Calculated properties

1. H_i in a-In-W-O (In:W = 14:1), -1 charge state, OH with O bonded to In×2 (2.08/2.12 Å), d(H···O) = 1.66 Å to the next O: r2SCAN (remark: a learned potential made the glass; this method's wavenumbers just missed their lab check) harmonic wavenumber of the O–H stretching mode 3295 1/cm, d_O-H 0.982 angstrom, Bader atomic charge of H 0.58 e
2. adsorbed CH on tetragonal WSi2(112) (Si termination, 4.8 Cl/nm² preadsorbed), surface cell area 1.24 nm²: r2SCAN+rVV10//rev-vdW-DF2 (remark: the same calculation in rev-vdW-DF2 missed its lab check on clean surfaces; the surface itself rearranges) ΔE_ads relative to the clean surface (positive = weaker adsorption) 0.11 eV